formula; symmetry; functional; remark; E_f [eV/atom]
ordered Ga₀.₅In₀.₅Sb; C2/m, monoclinic; PET-OMAD-S (machine-learned potential); -; 0.01
Sc3AlN4; Pmmm; PBE; -; -1.65
NbPt₂Si₃; Pmc2₁, orthorhombic; LDA; -; -0.73
HfMoSe3Te; P3m1; PBE; doubtful: it includes the strain energy of another functional's geometry; -0.69
CuAlSiSe₄; I4̄, tetragonal; PET-OMat-S (machine-learned potential); -; -0.53
Cs₂AgInBr₆; P4/mmm, tetragonal; PBEsol; -; -1.26
Pb₂CaCl₆; I4/mmm, tetragonal; PBE; -; -1.44
Ta₃WC₄; C2/c, monoclinic; PBEsol; doubtful: it includes the strain energy of another functional's geometry; -0.45